{"compound": "TiV₂N", "space_group": "#139", "method": "r²SCAN", "V/N [Å^3/atom]": 11.8}